[PET-OMAD-S (machine-learned potential)] defect stannite ZnGa₂S₄: energy relative to the I-4 order = 6.101 meV/atom
[r²SCAN0] BaSrTiSnO6 (P4/nmm) (remark: doubtful: it includes the strain energy of another functional's geometry): energy relative to the I-4 order = -8.197 meV/atom
[LAK] ordered In₀.₅Ga₀.₂₅Al₀.₂₅N (Aem2) (remark: doubtful: it includes the strain energy of another functional's geometry): energy relative to the I-4 order = 8.865 meV/atom
[HSE06 hybrid DFT] AgCuIn2Se4 (Aem2) (remark: doubtful: it includes the strain energy of another functional's geometry): energy relative to the I-4 order = 37.28 meV/atom
[DFT (PBEsol)] cadmium indium selenide (CdIn₂Se₄) (Aem2): energy relative to the I-4 order = 11.05 meV/atom
[PET-OMAD-S+D3(BJ) (machine-learned potential)] Ga₄NPAs₂ (Aem2): energy relative to the I-4 order = 0.008 meV/atom
[HSEsol] WZrS4 (P1) (remark: doubtful: it includes the strain energy of another functional's geometry): energy relative to the I-4 order = -83.09 meV/atom
[DFT (PBE)] ordered CuIn₀.₅Ga₀.₅Se₂ (Fmm2): energy relative to the I-4 order = 1.141 meV/atom
[SCAN] ordered MgSn₀.₅Si₀.₅N₂ (Aem2) (remark: doubtful: it includes the strain energy of another functional's geometry): energy relative to the I-4 order = 43.70 meV/atom
[DFT-LDA] ordered Sr₀.₅Ca₀.₅Zr₀.₅Ti₀.₅O₃ (P4̄2₁m): energy relative to the I-4 order = 4.187 meV/atom
[DFT (PBEsol)] Ag2MgGeS4 (Fmm2): energy relative to the I-4 order = 14.78 meV/atom
[MACE-MPA-0 (machine-learned potential)] ordered AgIn₀.₅Al₀.₅Se₂ (Fmm2): energy relative to the I-4 order = 24.97 meV/atom
[DFT (PBE)] zinc aluminum selenide (ZnAl₂Se₄) (Aem2): energy relative to the I-4 order = 14.47 meV/atom
[PET-OMat-S (machine-learned potential)] HgIn2Te4 (Ama2): energy relative to the I-4 order = 12.37 meV/atom
[DFT (PBEsol)] ordered ZnS₀.₂₅Se₀.₅Te₀.₂₅ (Ama2) (remark: doubtful: it includes the strain energy of another functional's geometry): energy relative to the I-4 order = 3.793 meV/atom
[DFT (PBEsol)] Ag₂CdSiSe₄ (Ama2): energy relative to the I-4 order = 7.145 meV/atom
[PBEsol+U] zinc indium selenide (ZnIn₂Se₄) (Ama2) (remark: doubtful: it includes the strain energy of another functional's geometry): energy relative to the I-4 order = 11.34 meV/atom
[MS2] lithium copper gallium sulfide (LiCuGa₂S₄) (Fmm2) (remark: doubtful: it includes the strain energy of another functional's geometry): energy relative to the I-4 order = 13.65 meV/atom
[DFT (PBE)] Ag2AlGaSe4 (Aem2): energy relative to the I-4 order = 46.97 meV/atom
[PW91] mercury gallium sulfide (HgGa₂S₄) (Aem2) (remark: doubtful: it includes the strain energy of another functional's geometry): energy relative to the I-4 order = 23.15 meV/atom
[DFT (PBE)] Ag₂PbGeS₄ (Ama2) (remark: doubtful: it includes the strain energy of another functional's geometry): energy relative to the I-4 order = 70.38 meV/atom
[DFT-LDA] CuAlSiSe4 (Ama2) (remark: doubtful: it includes the strain energy of another functional's geometry): energy relative to the I-4 order = 143.5 meV/atom
[HSE06+D3(BJ)] zinc gallium telluride (ZnGa₂Te₄) (Fmm2) (remark: doubtful: it includes the strain energy of another functional's geometry): energy relative to the I-4 order = 7.150 meV/atom
[DFT-LDA] CdZnSiTe₄ (Aem2) (remark: doubtful: it includes the strain energy of another functional's geometry): energy relative to the I-4 order = 1.433 meV/atom
[HSEsol] ordered AgGa₀.₅Al₀.₅S₂ (Fmm2) (remark: doubtful: it includes the strain energy of another functional's geometry): energy relative to the I-4 order = 35.11 meV/atom
[DFT (PBEsol)] indium yttrium aluminum nitride (In₂YAlN₄) (Fmm2) (remark: doubtful: it relaxed to a cell whose proportions differ from the given one's by over 8%): energy relative to the I-4 order = -13.90 meV/atom
[SevenNet-0 (machine-learned potential)] ordered InP₀.₂₅As₀.₂₅Sb₀.₅ (Fmm2): energy relative to the I-4 order = 6.688 meV/atom
[MS2] ordered Na₀.₅Li₀.₅GaTe₂ (I4̄2m) (remark: doubtful: it includes the strain energy of another functional's geometry): energy relative to the I-4 order = 43.57 meV/atom
[PBE+D3(BJ)] GaAl₂BN₄ (Aem2) (remark: doubtful: it includes the strain energy of another functional's geometry): energy relative to the I-4 order = 1.586 meV/atom
[DFT (PBEsol)] MgAg2SiTe4 (Aem2): energy relative to the I-4 order = 69.55 meV/atom
[DFT (PBE)] CdGa2Se4 (Fmm2) (remark: doubtful: it includes the strain energy of another functional's geometry): energy relative to the I-4 order = 16.81 meV/atom
[r²SCAN+rVV10] ordered In₀.₂₅Ga₀.₂₅Al₀.₅N (Ama2) (remark: doubtful: it includes the strain energy of another functional's geometry): energy relative to the I-4 order = 3.093 meV/atom